Calculated properties

HfZrO4 (space group I41md), neutral Cu interstitial, 24-atom cell by DSH => computed widest DOS gap near the Fermi level E<sub>F</sub> 4.220 eV, computed energy gap between occupied and unoccupied states 1.506 eV, net spin magnetic moment per cell 1 Bohr magnetons, largest on-site spin moment 0.139 Bohr magnetons
CoPt<sub>2</sub>Ni<sub>2</sub>Si<sub>4</sub> (space group No. 156) by r2SCAN+rVV10 => average DOS within approximately ±0.2 eV of the Fermi level 0.436 states/eV per atom
ScInAl (11-20) (space group No. 187), 9.3 Å thin film by HSE => vacuum work function 4.08 eV
rhombohedral Ag2RhCl6 (space group R-3, No. 148) by r2SCAN+D3(BJ) => cell length a 6.521 angstrom, cell length c 16.32 angstrom, ρ 4.405 g/cc, mean nearest-neighbour (NN) spacing 2.412 angstrom, average interlayer distance d 5.440 angstrom
Fe2Co2Pd, (101) film, about 11 Å thick (on the ordered crystal's own axes), with Ir for the outermost Co by GGA-PBEsol => vacuum work function 4.85 eV
Zr<sub>3</sub>C (11-20) (space group No. 166), 9.7 Å thin film by LDA (remark: doubtful: it includes the strain energy of another functional's geometry) => E<sub>surf</sub> 2.24 J m⁻²
CrAl<sub>3</sub> (space group No. 139), Fe-on-Cr substitution (FeCr), substitution level 1/8 by r²SCAN => cell length a 3.816 angstrom, cell length c 7.997 angstrom, ⟨d⟩ from the doped site to its 12 NNs 2.739 angstrom, relative change in volume per atom -0.895 %
Mg3Y3PdCu2 (space group P-62m) by v2-sregTM => average DOS within approximately ±0.2 eV of the Fermi level 1.024 states/eV per atom
Pt<sub>3</sub>AgAu (space group No. 8) by PET-OMAD-S (machine-learned potential) => Voigt–Reuss–Hill shear modulus 49.97 GPa, E<sub>Hill</sub> 138.9 GPa, highest zone-center phonon frequency of the computed cell 183.7 cm⁻¹, formation energy referenced to the R-3m phases of Pt<sub>3</sub>Au<sub>2</sub> and Pt<sub>3</sub>Ag<sub>2</sub> -5.306 meV atom⁻¹, ν<sub>H</sub> 0.390, longitudinal sound speed in the polycrystalline material 3.818 km s⁻¹
CoPt<sub>2</sub>Ni<sub>3</sub> (space group No. 156) by EAM (force field) => single-crystal elastic constant C44 56.66 GPa, ν<sub>H</sub> 0.357, longitudinal sound speed in the polycrystalline material 4.338 km s⁻¹, polycrystalline transverse sound velocity 2.046 km s⁻¹, Debye temperature from elastic constants 298.0 K
L12 TiCo3 (space group Pm-3m), Re substituting for Co, 8.33% Re by r²SCAN (remark: doubtful) => average DOS within approximately ±0.4 eV of the Fermi level 0.825 states/eV per atom, spin polarization ratio near the Fermi energy -54.73 %, net spin magnetic moment per cell 11.8 Bohr magnetons, largest on-site spin moment 1.671 Bohr magnetons
ordered BaGa<sub>1.5</sub>Al<sub>0.5</sub> (space group No. 69), Zr-on-Ba substitution (ZrBa) (next to 4 Al and 8 Ga), substitution level 1/8 by HSE => average DOS within approximately ±0.4 eV of the Fermi level 0.465 states/eV per atom
Sc<sub>6</sub>NiGa<sub>5</sub> (space group No. 65) by LDA => average DOS within approximately ±0.4 eV of the Fermi level 0.692 states/eV per atom
Sc<sub>3</sub>Pt<sub>2</sub>Au (space group No. 123) by r²SCAN (remark: doubtful: the average over energy may be far from the value at the Fermi level itself, and can even change the other way) => average DOS within approximately ±0.4 eV of the Fermi level 0.588 states/eV per atom
In<sub>3</sub>Ga<sub>4</sub>P<sub>7</sub> (space group No. 160) by GFN1-xTB (tight binding) => Voigt–Reuss–Hill shear modulus 32.69 GPa, E<sub>Hill</sub> 85.01 GPa, single-crystal elastic constant C11 116.7 GPa, single-crystal elastic constant C12 47.42 GPa, single-crystal elastic constant C13 43.48 GPa, single-crystal elastic constant C33 137.7 GPa
Mg<sub>8</sub>Ag<sub>2</sub>In (space group No. 44), Sn-on-In substitution (SnIn), substitution level 1/4 by r²SCAN => average DOS within approximately ±0.4 eV of the Fermi level 0.304 states/eV per atom
ordered Cd<sub>0.2</sub>Zn<sub>0.8</sub>O (space group No. 82) by HSE => computed widest DOS gap near the Fermi level E<sub>F</sub> 1.975 eV, computed energy gap between occupied and unoccupied states 1.975 eV
Sn<sub>2</sub>In<sub>3</sub>AuS<sub>8</sub> (space group No. 160) by r2SCAN+D3(BJ) => average DOS within approximately ±0.4 eV of the Fermi level 0.089 states/eV per atom
Sr<sub>3</sub>RhIn<sub>3</sub>Sn<sub>2</sub> (10-10) (space group No. 189), 20.0 Å thin film by r2SCAN+SOC (remark: doubtful: it includes the strain energy of another functional's geometry) => E<sub>surf</sub> 0.69 J m⁻²
CaZnIn (space group No. 62), neutral In-site vacancy (VIn), 24-atom simulation cell by optB88-vdW => average DOS within approximately ±0.4 eV of the Fermi level 0.477 states/eV per atom
Al2NP (space group P3m1), neutral N vacancy (site 2 of 2), 32-atom cell by HSE (remark: doubtful) => net spin magnetic moment per cell 0.500 Bohr magnetons, largest on-site spin moment 0.033 Bohr magnetons
MnBe<sub>3</sub>Se<sub>4</sub> (space group No. 215) by r²SCAN (remark: not the ground state) => Voigt–Reuss–Hill shear modulus 38.01 GPa, E<sub>Hill</sub> 97.09 GPa, largest on-site spin moment 4.331 Bohr magnetons, formation energy referenced to the F-43m phases of BeSe and MnSe 52.44 meV atom⁻¹, ν<sub>H</sub> 0.277, longitudinal sound speed in the polycrystalline material 5.354 km s⁻¹
BaCuSeF (space group No. 129), S-on-F substitution (SF), substitution level 1/8 by HSE => computed widest DOS gap near the Fermi level E<sub>F</sub> 2.546 eV, computed energy gap between occupied and unoccupied states 0.000 eV; vs lab value: BaCuSeF (P4/nmm): band gap = 3.0 eV (298 K, bulk sample, undoped)
Ta<sub>8</sub>VN<sub>9</sub> (space group No. 9), middle impurity pair by HSE => average DOS within approximately ±0.4 eV of the Fermi level 0.031 states/eV per atom
ordered In<sub>0.5</sub>Al<sub>0.5</sub>P<sub>0.5</sub>As<sub>0.5</sub> (space group No. 25), neutral As antisite on the Al site (AsAl) (next to 4 As), 32-atom host supercell, chemical potentials taken from the elemental phases by r²SCAN => formation enthalpy 2.66 eV
NiGa<sub>2</sub>Al (space group No. 63) by r²SCAN (remark: doubtful: it includes the strain energy of another functional's geometry) => heat of formation -0.27 eV per atom
Cs<sub>3</sub>Au<sub>2</sub>I (space group No. 123), Zn-on-Au substitution (ZnAu), 12.5% Zn substitution by TASK => largest on-site spin moment 0.062 Bohr magnetons
Hf<sub>2</sub>VS<sub>4</sub>Te<sub>2</sub>, P-on-S substitution (P<sub>S</sub>) (next to 1 Hf and 2 V) in a sheet, substitution level 1/12 by HSE => net spin magnetic moment per cell 4.466 Bohr magnetons, largest on-site spin moment 1.711 Bohr magnetons
MgSn2Sb2 (space group Cmc21), (010) surface, 8.6 Å film by LDA (remark: doubtful: it includes the strain energy of another functional's geometry) => E<sub>surf</sub> 0.39 J m⁻²
Sr<sub>2</sub>Ag<sub>4</sub>ZnAl<sub>3</sub> (space group No. 115), neutral Sr-site vacancy (VSr), 40-atom host supercell, chemical potentials taken from the elemental phases by r²SCAN => formation enthalpy 3.23 eV
Cu<sub>2</sub>SiS<sub>2</sub>Se (space group No. 44) by GGA-PBEsol => Voigt–Reuss–Hill shear modulus 35.13 GPa, E<sub>Hill</sub> 92.92 GPa, ν<sub>H</sub> 0.322, longitudinal sound speed in the polycrystalline material 5.433 km s⁻¹, polycrystalline transverse sound velocity 2.782 km s⁻¹
HfGeSe<sub>4</sub> (space group No. 88) by HSE => average DOS within approximately ±0.4 eV of the Fermi level 0.129 states/eV per atom